First-principles data

gaseous MoMeCl (name: chloro(methyl)molybdenum) was studied in B2GP-PLYP-D3(BJ)//ωB97X-D3(BJ) (remark: not checked against measurements), where its vertical ionization energy equals 8.16 eV, its ionization energy (adiabatic) equals 8.01 eV, its adiabatic electron affinity Eea equals 1.47 eV and its anion vertical detachment energy equals 2.42 eV. gaseous Ni(OAc) (name: (acetato)nickel) was studied in B2GP-PLYP-D3(BJ)//ωB97X-D3(BJ) (remark: not checked against measurements), where its vertical ionization energy equals 8.57 eV and its ionization energy (adiabatic) equals 8.39 eV. Within r²SCAN-D4//ωB97X-D3(BJ), gaseous Rh(Me-amd)(cod) (name: (1,5-cyclooctadiene)(N,N'-dimethylacetamidinato)rhodium) (remark: not checked against measurements) is found to have a vertical ionization energy of 6.64 eV and an ionization energy (adiabatic) of 6.29 eV. gaseous ZnH(SiH3) (name: hydrido(silyl)zinc) was studied in r²SCAN-D4//ωB97X-D3(BJ) (remark: not checked against measurements), where its vertical ionization energy equals 9.44 eV, its ionization energy (adiabatic) equals 8.94 eV, its adiabatic electron affinity Eea equals 0.20 eV and its anion vertical detachment energy equals 0.84 eV. gaseous Ti(SiH3)4 (name: tetrakis(silyl)titanium) was studied in CCSD(T)//ωB97X-D3(BJ) (remark: not checked against measurements; spin-contaminated), where its vertical ionization energy equals 8.94 eV. Within B2GP-PLYP-D3(BJ)//ωB97X-D3(BJ), gaseous SeOBr (name: bromooxoselenium) (remark: not checked against measurements) is found to have a vertical ionization energy of 9.26 eV, an ionization energy (adiabatic) of 9.22 eV and a vertical electron affinity (VEA) of 1.87 eV. Within PBE0-D3(BJ)//ωB97X-D3(BJ), gaseous PH(iPr) (name: hydrido(isopropyl)phosphorus) (remark: not checked against measurements) is found to have a vertical ionization energy of 8.68 eV, an IE_ad (rearranged cation structure) of 7.73 eV, a vertical electron affinity (VEA) of 0.83 eV, an adiabatic electron affinity Eea of 0.93 eV and an anion vertical detachment energy of 0.93 eV. gaseous SbH2(OMe) (name: dihydrido(methoxo)antimony) was studied in B2GP-PLYP-D3(BJ)//ωB97X-D3(BJ) (remark: not checked against measurements), where its vertical ionization energy equals 9.81 eV, its ionization energy (adiabatic) equals 8.94 eV, its adiabatic electron affinity Eea equals -0.02 eV and its anion vertical detachment energy equals 0.43 eV. gaseous Mo(iPrCp) (name: (isopropylcyclopentadienyl)molybdenum) was studied in ωB97M-V//ωB97X-D3(BJ), where its vertical ionization energy equals 5.91 eV. gaseous TaH2F (name: fluorodihydridotantalum) was studied in ωB97M-V//ωB97X-D3(BJ) (remark: not checked against measurements), where its vertical ionization energy equals 8.20 eV, its ionization energy (adiabatic) equals 7.89 eV and its vertical electron affinity (VEA) equals 0.52 eV. gaseous ZnCl(OSiH3) (name: chloro(siloxo)zinc) was studied in ωB97M-V//ωB97X-D3(BJ) (remark: not checked against measurements), where its vertical ionization energy equals 10.89 eV, its ionization energy (adiabatic) equals 10.34 eV, its vertical electron affinity (VEA) equals 0.11 eV, its adiabatic electron affinity Eea equals 1.02 eV and its anion vertical detachment energy equals 2.47 eV. Within CCSD(T)//ωB97X-D3(BJ), gaseous Hf(NCO) (name: (isocyanato)hafnium) (remark: not checked against measurements) is found to have a vertical ionization energy of 7.02 eV, an ionization energy (adiabatic) of 6.78 eV, a vertical electron affinity (VEA) of 0.45 eV, an adiabatic electron affinity Eea of 0.52 eV and an anion vertical detachment energy of 0.67 eV.